| Formula | Space group | Theory | Remark | Enthalpy of mixing ΔH_mix from the I-42m end members Si5C3 and Ge5C3 [meV/atom] |
|---|---|---|---|---|
| Si2Ge3C3 | Cm | LC-ωPBE | doubtful: it includes the strain energy of another functional's geometry | 54.13 |
| SiGe4C3 | I-42m | HSE06 | doubtful: it includes the strain energy of another functional's geometry | 65.79 |